DFT results

Hf0.75Zr0.25O2 in the tetragonal P42/nmc phase with 3.12% germanium substitution on the cation sublattice, zero stress, one Hf23Zr8GeO64 special quasirandom structure (SQS) | r2SCAN+rVV10 | CN_eff(Ge): 4.0 | average bond length of Ge: 1.791 Å | CN_eff(Hf): 6.5 | average bond length of Hf: 2.133 Å | CN_eff(Zr): 6.7 | average bond length of Zr: 2.151 Å